Simulation summary

When an O atom (neighbours Ga at 1.81 Å (which has 4 O), Ga at 1.94 Å (5 O), In at 2.07 Å (5 O)) in amorphous InGaZnO4 (defect-free, quenched sample 6, 1 eV broadening, energy scale calibrated to ZnO's measured peak) is calculated with LAK with a full core hole on r2SCAN geometries (remark: such values missed their lab check; a learned potential made the glass), the O K-edge onset energy (σ = 0.25 Mb) is 532.02 eV, the O K-edge XAS centroid (528–548 eV) is 539.03 eV, the O K-edge NEXAFS peak position (1st of 4) is 534.3 eV, the photon energy of O K-edge absorption peak 2 of 4 is 536.8 eV, the O K-edge absorption peak energy (3rd of 4 peaks) is 540.4 eV and the O K-edge XANES peak energy (peak 4 of 4) is 543.4 eV.